HSE06 gives polar orthorhombic (Pca21) HfO2 with Be on 9.38% of the cation sites and compensating vacancies on 4.69% of the O sites (stress-free, one quasi-random Hf29Be3O61 cell) (remark: not checked against measurements; the polar phase is strongly distorted; a more distorted form of the stress-free polar phase is lower) an orientationally averaged ε∞ of 4.21.